Computed values

compound & system & functional & remark & vacuum-aligned highest occupied eigenvalue of the initial slab [eV] & vacuum-referenced LUMO level of the slab prior to the reaction [eV] & change in outward electric dipole moment per cell on forming the activated complex from the unreacted surface [e Å] & net Hirshfeld charge on the reacting H centre at the saddle point [e] \\
\hline
SiO2 (amorphous, OH coverage 4.1 nm⁻²) & reaction O-H* + MgCp2 → O-Mg(C5H5)* + CpH (first ligand exchange), 1.45 nm² cell & r2SCAN+rVV10 & one patch of a glass that a learned potential made; the reference surface relaxed to a lower form & -7.91 & -1.75 & 0.03 & 0.08 \\